First-principles data

Crystal, Symmetry, Case, Theory, Remark, Result
Mo-Al compound MoAl2, "Cmcm, #63", "(001) facet, 5.5 Å thick layer", r2SCAN meta-GGA, -, work function Φ 4.32 eV
Ti-Co-Ag-Al compound TiCoAgAl, "P4mm, #99", -, PET-OMat-S (machine-learned potential), -, "elastic stiffness coefficient c44 70.37 GPa; ν (Hill average) 0.309; speed of sound (longitudinal, polycrystalline) 5.323 km/s; speed of sound (shear waves, polycrystal) 2.797 km/s; θD from elastic constants 380.7 K"
Ta-W-Mn compound Ta2WMn, "Pmma, #51", -, HSE06 hybrid DFT, doubtful: it includes the strain energy of another functional's geometry, E_f 0.21 eV/atom
Sr-Pd-Ga compound SrPd2Ga, "P63/mmc, #194", "(10-10) facet, 11.3 Å thick layer", r2SCAN meta-GGA, -, mean distance to the closest neighbouring atom 2.690 Å; distance between the top and bottom atomic planes of the slab 9.915 Å; shortest interatomic contact 2.519 Å
Zn-Ga-Al compound Zn2Ga3Al6, "R-3m, #166", "neutral Al vacancy (VAl) (next to 9 Al and 3 Zn), 44-site supercell, all Δμ = 0 relative to the elemental phases", DFT (PBEsol), -, formation energy 0.76 eV
In2Sc2TeSe3, "R3m, #160", -, r2SCAN meta-GGA, -, cell volume per atom 27.4 Å³ per atom
Mg6RhPt, C2/m, "neutral Pt-on-Mg antisite (4-fold site), 32-atom cell, from the pure elements", r2SCAN meta-GGA, doubtful: it includes the strain energy of another functional's geometry, formation energy -0.55 eV
Mg-In compound MgIn7, "Fm-3m, #225", "neutral Mg antisite on the In site (MgIn) (next to 12 In), Mg-rich limit, 32-atom supercell", PET-OMAD-S (machine-learned potential), -, formation energy -0.26 eV
Mo-Ru-Ni compound MoRu2Ni2, "I4mm, #107", "W incorporated on the Mo sublattice (WMo), 1/5 substitution", PET-OMAD-S (machine-learned potential), -, energy of substitution 0.06 eV
NiAs-type aluminium phosphide, -, "Se incorporated on the P sublattice (SeP), 1/18 substitution", MS-PBEl, doubtful, energy of substitution -0.72 eV
AgNCO, P21/m, -, HSE06+D3, -, calculated energy band gap 4.48 eV
titanium gold hydride (Ti3AuH3), "Pm-3n, #223", -, r2SCAN+D3(BJ)-ATM, -, DOS within ~0.4 eV of EF 0.458 states/eV per atom